Calculated properties

| compound | system | theory | mean Ga-N bond length [Å] | mean Ga-C bond length [Å] | shortest intermolecular C-H contact [Å] | shortest intermolecular H-H contact [Å] | shortest intermolecular N-C contact [Å] | shortest intermolecular Ga-C contact [Å] |
|---|---|---|---|---|---|---|---|---|
| solid Ga(C12H22N3)(Me)2 (C12H22N3 has SMILES CN(C)Cc1ccc(CNC(C)(C)C)[n-]1) | hypothetical P21/c molecular crystal with 4 formula units in the primitive cell, packing taken from the Al analog | rev-vdW-DF2 | 2.088 | 1.984 | 2.25 | 2.13 | 3.26 | 4.27 |